P21/c-phase HfO2 doped with yttrium (6.25% of cations), with oxygen vacancies on 1.56% of oxygen sites for charge compensation and on another 1.56% without compensation, fully relaxed Hf30Y2O62 supercell, one special quasi-random structure
functional: DFT (LDA)
remark: not checked against measurements
total energy difference with respect to the polar Pca2_1 polymorph: -33.4 meV per formula unit

amorphous In-Zn oxide (In:Zn = 1:1), 90 O atoms, defect-free, quenched sample 2
functional: DFT-r2SCAN
remark: not checked against measurements; a learned potential made the glass
atom-to-atom spread (1σ) of the initial-state O 1s shift: 0.25 eV
most negative initial-state O 1s XPS chemical shift from the mean binding energy: -0.52 eV
highest initial-state O 1s core-level shift (CLS) with respect to the atoms' mean binding energy: 0.64 eV

wurtzite AlN [P63mc], vacancy of Al next to interstitial H, charge -1, spin 1/2, about Cs symmetry, nucleus: N with 3 Al at 1.80 to 1.82 Å, 3.36 Å from the atom with the most spin, mean of 2 alike
functional: DFT-HSE06
¹⁴N isotropic hyperfine coupling constant: 4.88 MHz
axial part b of the ¹⁴N hyperfine interaction (A∥ = a_iso + 2b): 2.49 MHz
net spin within the atom's Voronoi cell: 0.048 electrons
local s-channel spin population (PAW-sphere projection): 0.002 electrons
Np↑ − Np↓ in the atom's PAW sphere: 0.034 electrons

a-InGaZnO4 model prepared by cooling at 3 K/ps, O atom (neighbours In at 2.05 Å (which has 5 O), In at 2.06 Å (4 O), In at 2.17 Å (5 O); 3.0 Å from the defect) at an O vacancy (charge +2; the missing O was bonded to 2 In, 1 Ga and 1 Zn; nearest metals In at 2.4 Å, In at 2.5 Å, Zn at 2.5 Å, Ga at 2.9 Å and Ga at 3.4 Å)
functional: LAK ΔSCF on r2SCAN geometries
remark: not checked against measurements; a learned potential made the glass; without the cell's charged background, about 0.2 eV higher per unit of positive charge
O 1s core-level binding energy shift relative to the O average in the defect-free film: 0.14 eV